amorphous InGaZnO4 with 6.9 OH/nm², band of the O-H stretch of hydrogen-bonded OH bonded to Ga and In (one mode per cell) at the reacting site after the step O-SiH3* + H2O → O-SiH2(OH)* + H2 (earlier: SiH3(NiPr2) binds at O-H and loses NiPr2 as HNiPr2), 1.2 nm² per periodic cell by r²SCAN+rVV10 (remark: such values missed their lab check in r2SCAN+rVV10; one small patch, and a learned potential made the glass; the product may have lower forms) → harmonic wavenumber 3216 cm-1, harmonic wavenumber with D in place of H 2349 cm-1